Calculated properties

| Crystal | Space group | Case | Functional | Remark | Result |
|---|---|---|---|---|---|
| interstitial Sn in amorphous In<sub>2</sub>O<sub>3</sub> | - | charge +4, mean over cells | r2SCAN | a learned potential made the glass | QTAIM charge of Sn at the start of migration 2.52 e; total magnetic moment in the initial state of migration 0.0 μ_B; closest-atom distance from Sn at the starting site for migration 2.01 angstrom; distortion energy of the amorphous matrix in the initial state of migration 7.29 eV |
| tungsten mononitride | Pm-3m | migration of the tin interstitial | r2SCAN | - | Bader charge on Sn at the saddle point 0.11 e; m_Sn at the TS 0 μ_B; V<sub>rel</sub> (saddle point) 24.6 Å^3; nearest tin-tungsten distance at the transition state 2.43 angstrom; nearest tin-nitrogen distance at the transition state 2.86 angstrom |
| α-SnO | P4/nmm | K on Sn's site next to a vacancy of O, charge +1 | r2SCAN | - | mean QTAIM charge q(Sn) of 2 atoms 3.9 Å from the centre of the defect 1.33 e; O Bader charge (one atom, 4.1 Å from the defect center) -1.31 e; mean QTAIM charge q(Sn) of 2 atoms 4.7 Å from the centre of the defect 1.31 e; O Bader charge (one atom, 4.8 Å from the defect center) -1.31 e; mean QTAIM charge q(Sn) of 2 atoms 5.4 Å from the centre of the defect 1.31 e; O Bader charge (one atom, 5.9 Å from the defect center) -1.31 e |
| ScAl | Pm-3m | vacancy-mediated tin diffusion, starting from Sn on Sc's site and a vacancy of Sc, whose lowest pair has Sn moved to Al's site | r2SCAN | - | net atomic charge of Sn from Bader analysis, lowest-energy state -1.53 e; Sn magnetic moment in the lowest-energy configuration 0 μ_B; defect relaxation volume in the ground state -10.7 Å^3; closest Sn-Sc contact in the lowest-energy structure 2.91 angstrom; closest Sn-Al contact in the lowest-energy structure 2.96 angstrom |
| interstitial Sn in amorphous Si<sub>4</sub>O<sub>5</sub>N<sub>2</sub> | - | charge +1, mean over cells' lowest sites | r2SCAN | a learned potential made the glass; charge or spin leaves the guest in some cells | Bader charge on the Sn atom 1.06 e; net magnetic moment (spin) 1 μ_B |
| bare W(110) | - | Sn atom (bonded to 4 N, and to 3 W of the surface) of intact adsorbed Sn(NMe2)4, coverage 0.88 per nm² | r²SCAN on r²SCAN+rVV10 geometries | at best metastable, as a reacted form is lower | net Bader charge of the tin atom in the ground state 1.51 e; Sn Bader charge (core-hole state, incl. hole charge) 1.52 e; adsorbate Bader electron gain in the core-hole state (overstates charge transfer) 0.90 |
| tantalum mononitride | P-62m | vacancy-mediated tin diffusion, on Ta's site, paired with a vacancy of Ta | r2SCAN | - | Bader charge on Sn at the saddle point 0.45 e; m_Sn at the TS 0 μ_B; V<sub>rel</sub> (saddle point) 4.4 Å^3; nearest tin-nitrogen distance at the transition state 2.14 angstrom; nearest tin-tantalum distance at the transition state 2.64 angstrom |
| an extra Sn atom in amorphous silicon oxycarbide with 9% C and no H | - | charge 0, mean over cells | r2SCAN | the glass is a bond-switching model | Q<sub>Bader</sub>(Sn) at the saddle point of the migration path 0.63 e; transition-state total magnetic moment for migration 0.0 μ_B; nearest-neighbour distance of Sn at the migration saddle point 2.33 angstrom; glass strain energy at the top of the migration barrier 2.27 eV |
| interstitial Sn in a-C:H (36 at.% H) | - | charge 0, mean over cells | r2SCAN | the glass is a bond-switching model | QTAIM charge of Sn at the start of migration 1.07 e; total magnetic moment in the initial state of migration 0.0 μ_B; closest-atom distance from Sn at the starting site for migration 2.19 angstrom; distortion energy of the amorphous matrix in the initial state of migration 3.06 eV |